| Compound | Space group | Functional | Remark | E_mix (ref. Cd4SSe2Te and Zn4SSe2Te, both Amm2) [meV per atom] |
|---|---|---|---|---|
| Zn3CdSSe2Te | Ima2 | B3LYP | doubtful: it includes the strain energy of another functional's geometry | 13.50 |